Calculated properties

According to AM05, Cd substituting for In in Cu2InAlO4 (R-3m) (1 in 4) (remark: doubtful: it includes the strain energy of another functional's geometry) has a substitution energy E_sub of 1.77 eV.
According to PET-OMat-S (machine-learned potential), Sn substituting for In in InAuSb2 (R3m) (1 in 7) has a substitution energy E_sub of -0.21 eV.
According to PET-MAD-S 1.6 (machine-learned potential), an Ag-for-Mg substitution in tetragonal Sn4RuMg (I4/mcm, tetragonal) (1 in 4) has a substitution energy E_sub of 0.73 eV.
At the SevenNet-l3i5 (machine-learned potential) level, an O-for-C substitution in monoclinic Nb2TaCN2 (C2, monoclinic) (under +2.4% of biaxial strain in the (100) plane (on the ordered crystal's own axes), 1 in 4) shows a substitution energy E_sub of -3.38 eV.